Compound & Space group & Case & Theory & Remark & Result & experimental value \\
\hline
InSiTe$_3$ & #162 & holes in the valence band & PBEsol on HSE06 bands with spin–orbit coupling & - & conductivity mass at 300 K (a) 0.22 m_e; conductivity mass at 300 K (c) 1.3 m_e & - \\
SrCuTaS4 & P21/m & holes & r2SCAN with spin–orbit coupling & - & Seebeck coefficient at 600 K (doping 1e+18 per cm³) 748 μV/K; Seebeck coefficient at 600 K (doping 1e+19 per cm³) 550 μV/K; Seebeck coefficient at 600 K (doping 1e+20 per cm³) 354 μV/K; Seebeck coefficient at 600 K (doping 1e+21 per cm³) 172 μV/K & - \\
NiPNO$_5$ & #31 & - & r2SCAN+U+rVV10 & - & volume 13.8 Å³ per atom & - \\
SrB$_4$O$_7$ (strontium tetraborate) & #31 & - & r2SCAN & - & electronic permittivity 3.03; ionic permittivity 6.15; refractive index 1.74; birefringence 0.003; reflectance below the gap 0.073; electronic polarisability 9.69 Å³ per formula unit & refractive index = 1.734 (at 589 nm, least principal value) \\
HgLi$_2$Br$_4$ & #82 & - & r2SCAN+rVV10 & - & mean on site force constant (Li) 41 N/m; mean on site force constant (Hg) 79 N/m; mean on site force constant (Br) 58 N/m & - \\
Sm$_3$Sb$_5$O$_{12}$ & #217 & - & r2SCAN & - & largest longitudinal e 0.32 C/m²; largest longitudinal d 3.9 pC/N; largest shear d 6.7 pC/N; size of hydrostatic d 0.0 pC/N; largest longitudinal g 23.0 mV m/N; largest thickness coupling k2 0.5 % & - \\
ScZn$_2$AsO$_6$ & #15 & - & r2SCAN & - & electron Frohlich coupling 1.67; electron polaron binding 108 meV; electron polaron mass 0.51 m_e; mean longitudinal polar phonon 63 meV & - \\
LaOTeSe$_2$ & #129 & - & r2SCAN & without LO-TO splitting & top optical phonon 444 cm⁻¹ & - \\
Ca2AlNbO6 & P21/c & - & r2SCAN & - & highest polar longitudinal frequency 798 cm-1 & - \\
ZnNaHSe & #166 & 300 K & r2SCAN & - & lattice thermal conductivity (a) 2.3 W/(m K); lattice thermal conductivity (b) 2.3 W/(m K); lattice thermal conductivity (c) 1.0 W/(m K) & - \\
CoYSr$_3$O$_6$ & #167 & - & r2SCAN+U & - & mean on site force constant (Sr) 127 N/m; mean on site force constant (Y) 305 N/m; mean on site force constant (Co) 398 N/m; mean on site force constant (O) 159 N/m & - \\
Li2PdO2 & Immm & electrons & HSE06 with spin–orbit coupling & - & highest power factor over relaxation time (300 K) 12 ×10¹⁰ W/(m K² s); highest power factor over relaxation time (600 K) 33 ×10¹⁰ W/(m K² s); highest power factor over relaxation time (900 K) 56 ×10¹⁰ W/(m K² s) & - \\